Calculated properties

PBEsol gives InPt₄ [Imma, #74] (remark: without LO-TO splitting) a highest phonon wavenumber at q = 0 (without LO–TO splitting) of 199 cm^-1.
LDA gives TaZr₄S₁₀ [C2/m, #12] (remark: doubtful: it includes the strain energy of another functional's geometry) a ΔH_f of -1.67 eV per atom.
GAM predicts that a Bi-for-Mn substitution in pyrochlore Mn₂Sc₂O₇ (1 in 8) has a total spin magnetic moment of the cell of 22 μ_B and a maximum local spin moment of 3.120 μ_B.
rVV10 predicts that MnCa₂I₆ [R3̄, #148] (remark: doubtful) has an electron effective mass of 3.77 mₑ.
HSE06 gives RbK₅Br₆ [Cm, #8] a bulk modulus B of 14 GPa.
TM gives AuZnAg₂Rh₂Y₆Mg₆ [P6̄, #174] a theoretical band gap of 0.00 eV.
PBEsol predicts that neutral Te on the Cl site in vacancy-ordered double perovskite cesium hexachlorotellurate (36-atom cell, from the pure elements) has an E_form of 2.80 eV.
SOGGA predicts that a Cu-for-Ti substitution in L12 Rh₃Ti (1 in 8) has a density of states N(E) averaged over approximately E_F ± 0.4 eV of 0.973 states/eV per atom.
r²SCAN gives the (110) Au₅Ti₃ surface [P4/mmm, #123] (9.6 Å film) (remark: doubtful) a mean nearest-neighbor separation of 2.755 Å, a slab thickness d between the centres of the outermost atoms of 7.756 Å and a shortest interatomic distance d_min of 2.708 Å.
r2SCAN0 gives a neutral Al vacancy defect (site 2 of 2) in Al₆GaP₇ [R3, #146] (28-atom cell) a theoretical occupied-unoccupied gap of 1.818 eV, a total spin magnetic moment of the cell of 3 μ_B and a maximum local spin moment of 0.316 μ_B.
HSE06 predicts that the (110) Rh₃V₂ surface [Immm, #71] (8.6 Å film) has an E_vac − E_F of 4.78 eV.
HSEsol predicts that the (10-10) surface of Mg4NiAu2 [R-3m] (6.4 Å film) has an E_vac − E_F of 3.65 eV.
MS0 predicts that Ru4IrNiAl6 [P4mm] has a density of states N(E) averaged over approximately E_F ± 0.4 eV of 0.503 states/eV per atom.
r²SCAN gives a (110) thin film of PtFeSc₂ (about 11 Å thick, with Co for the outermost Fe) a theoretical band gap of 0.00 eV.
r²SCAN predicts that the (100) Ga₂MoNb₂ surface [P4/mbm, #127] (13.5 Å film) has a density of states N(E) averaged over approximately E_F ± 0.2 eV of 0.589 states/eV per atom.
optB86b-vdW predicts that a Ge-for-Te substitution in tetradymite-type Sb₂SeTe₂ (1 in 14) (remark: doubtful: it includes the strain energy of another functional's geometry) has a ΔE_sub of 1.38 eV.
PBEsol gives the (100) Rh₂ScSi surface [I4/mmm, #139] (8.2 Å film) a density of states N(E) averaged over approximately E_F ± 0.2 eV of 0.447 states/eV per atom.
MACE-MPA-0 (machine-learned potential) predicts that CoFe₃Ta₂ [P6₃/mmc, #194] has a Voigt–Reuss–Hill shear modulus of 61.84 GPa, a polycrystalline Young's modulus (Hill) of 167.1 GPa, a c11 of 280.3 GPa, a c12 of 141.9 GPa, a c13 of 133.6 GPa and a c33 of 305.7 GPa.
r2SCAN+rVV10 gives the (0001) surface of Ni3S2 [R32] (9.3 Å film) (remark: doubtful: it includes the strain energy of another functional's geometry) a surface formation energy of 1.70 J m⁻².
HSE06 predicts that the (110) Cr₅V₄ surface [I4/mmm, #139] (18.3 Å film) has a theoretical band gap of 0.00 eV.
rev-vdW-DF2 predicts that a N-for-Se substitution (site 3 of 6) in MoWNbSe₆ [Cm, #8] (1 in 18) has a density of states N(E) averaged over approximately E_F ± 0.4 eV of 0.419 states/eV per atom.
r2SCAN+SOC predicts that a neutral La vacancy defect in Ga₆AgLa [P4/mmm, #123] (32-atom cell) has a density of states N(E) averaged over approximately E_F ± 0.4 eV of 0.294 states/eV per atom.
PBEsol predicts that the (101̄0) NiHf₆Se₂ surface [P6̄2m, #189] (19.0 Å film) has an E_vac − E_F of 3.81 eV.
r²SCAN gives a Pd-for-Ir substitution (site 4 of 4) in Ni₂Ir₈V [P1̄, #2] (1 in 24) a lattice parameter a of 3.786 Å, a lattice parameter b of 5.998 Å, a unit cell dimension c of 7.054 Å, a ⟨d⟩ from the doped site to its 12 NNs of 2.698 Å and a ΔV/V (per-atom volumes) of 0.074 %.